- BeGeN2 (space group Pna2_1, no. 33), V_Ge defect: r²SCAN with HSE06 band edges (remark: further charges may be stable) emission width at 300 K (hole capture at charge -2) 0.48 eV